{"compound": "MgSb2F8", "space_group": "C2/m", "method": "rVV10", "compression modulus [GPa]": 50}
{"compound": "RhIrY5O12", "space_group": "C2", "method": "SevenNet-0 (machine-learned potential)", "compression modulus [GPa]": 141}
{"compound": "Al2B4AsP3Sb2", "space_group": "Cm", "method": "PET-OMAD-S (machine-learned potential)", "compression modulus [GPa]": 101}
{"compound": "TlCl2Br", "space_group": "Cm", "method": "PET-OMat-S+D3(BJ) (machine-learned potential)", "compression modulus [GPa]": 12}